At the r2SCAN+rVV10//rev-vdW-DF2 level, the reaction SiH3Cl* → SiH3* + Cl* on Co/Si-terminated CoSi(100) precovered with 3.2 Me-amd per nm² (1.56 nm² cell, Me-amd: N,N'-dimethylacetamidinate) (remark: the same calculation in rev-vdW-DF2 missed its lab check on clean surfaces' barriers; the layer rearranges into a lower form than its reference; the layer has a lower arrangement that the search missed; the slab's lower magnetic state isn't used) shows an activation barrier for the back reaction starting from separately adsorbed products of 1.55 eV.
At the RPBE//rev-vdW-DF2 level, the reaction Al(CH3)3* → Al(CH3)2* + CH3* on Al-terminated γ-TiAl(110) precovered with 8.8 Cl per nm² (1.37 nm² cell) (remark: the surface itself rearranges; the layer rearranges into a lower form than its reference; the layer has a lower arrangement that the search missed; counts from the reactant's rearranged layer; the search may have missed a lower arrangement of the layer; may include a further rebuilding of the surface; the layer is metastable) shows an activation barrier for the back reaction starting from separately adsorbed products of 1.05 eV.